DFT results

According to HSE06 (partly with r²SCAN force constants) + T-matrix and Boltzmann transport, Au_Si in 3C-SiC (neutral defect with 3 unpaired electrons, concentration 1 × 10²⁰ cm⁻³) (remark: the same calculation in r2SCAN missed its lab check; leaves out scattering by the defect's spin or reorientation; from a small supercell, whose images affect the defect strongly) has a phonon thermal conductivity k_ph at 300 K for a Casimir length of 20 nm of 31.1 W m⁻¹ K⁻¹, a phonon thermal conductivity k_ph at 300 K for a Casimir length of 100 nm of 70.0 W m⁻¹ K⁻¹ and a phonon thermal conductivity k_ph at 300 K for a Casimir length of 1000 nm of 112 W m⁻¹ K⁻¹.
At the PBEsol (partly with r²SCAN force constants) + T-matrix and Boltzmann transport level, interstitial Mo in wurtzite AlN (space group P63mc) (neutral, 1e20 defects/cm³) (remark: the same calculation in r2SCAN missed its lab check; from a small supercell, whose images affect the defect strongly) shows an in-plane (⊥ c) lattice thermal conductivity at 300 K of 111 W m⁻¹ K⁻¹ and a lattice thermal conductivity along the c axis at 300 K of 112 W m⁻¹ K⁻¹.
According to r²SCAN + T-matrix and Boltzmann transport, Fe_In in cubic In2O3 (In site symmetry S6, defect charge 0, unpaired e⁻: 5) (remark: this method missed its lab check; leaves out scattering by the defect's spin or reorientation) has a lattice contribution to the thermal conductivity at 300 K with 1 × 10¹⁷ defects per cm³ of 13.4 W m⁻¹ K⁻¹, a lattice thermal conductivity κ_L (300 K, 1e18 defects/cm³) of 13.4 W m⁻¹ K⁻¹, a κ_L at 300 K with 1 × 10¹⁹ defects/cm³ of 13.4 W m⁻¹ K⁻¹, a lattice thermal conductivity (LTC) with 1 × 10^20 defects/cm^3 at T = 300 K of 13.0 W m⁻¹ K⁻¹ and a κ_lat(300 K) at a defect concentration of 1×10²¹ cm⁻³ of 10.9 W m⁻¹ K⁻¹.
According to PBEsol (partly with r²SCAN force constants) + T-matrix and Boltzmann transport, Na_Ga in beta-Ga2O3 (space group C2/m) (Ga_oct site, charge state -2, n_def = 1 × 10²⁰ cm⁻³, scattering by free carriers not included, isotropic average) (remark: the same calculation in r2SCAN missed its lab check on dopants that give free carriers; the defect's scattering is probably a little low) has a phonon thermal conductivity k_ph at 300 K for a Casimir length of 20 nm of 5.23 W m⁻¹ K⁻¹, a phonon thermal conductivity k_ph at 300 K for a Casimir length of 100 nm of 8.29 W m⁻¹ K⁻¹ and a phonon thermal conductivity k_ph at 300 K for a Casimir length of 1000 nm of 12.4 W m⁻¹ K⁻¹.